DFT results

According to PBEsol, for the best-conducting or the mean polarisation, L21 ScNi2Al (wavelength: 633, thickness: 10) (remark: above a zero of ε1 at 1.79 eV that is too damped to count) has an energy of the lowest plasmon for the best-conducting or the mean polarisation of 15.03 eV.